DFT results

| formula | symmetry | system | theory | remark | heat of formation [eV atom⁻¹] |
|---|---|---|---|---|---|
| AlInO<sub>3</sub> | P6<sub>3</sub>/mmc | - | GGA-PBEsol | - | -2.33 |
| AlCuAg | I4mm | - | GGA-PBE | - | -0.10 |
| AlGa<sub>3</sub>P<sub>2</sub>As<sub>2</sub> | Cm | - | GGA-PBEsol | doubtful: it includes the strain energy of another functional's geometry | -0.38 |
| ZrHfCN | Pm | (2+2) SL | WC | - | -1.63 |
| GaAlLa<sub>2</sub>O<sub>6</sub> | P4/mmm | (2+2) SL | SevenNet-l3i5 (machine-learned potential) | - | -2.96 |
| NaLaSn2O6 | P4/mmm | - | GGA-PBEsol | - | -2.19 |
| Ru<sub>4</sub>NbTaSc<sub>2</sub> | P4/mmm | (1+1) SL | GGA-PBEsol | - | -0.56 |
| AlInGa2Sb4 | P222 | 1 + 1 superlattice | PET-OMat-S (machine-learned potential) | - | 0.04 |
| HfSnS2Se2 | P3m1 | - | rev-vdW-DF2 | - | -1.01 |
| NbSF<sub>2</sub> | P4/mmm | - | GGA-PBE | doubtful: it includes the strain energy of another functional's geometry | -2.05 |
| Sn<sub>2</sub>S<sub>2</sub>TeSe | P3m1 | (2+2) SL | PBE+D3(BJ) | - | -0.34 |
| NbTaScLaO<sub>8</sub> | I-4 | (1+1) SL | revPBE | doubtful: it includes the strain energy of another functional's geometry | -2.90 |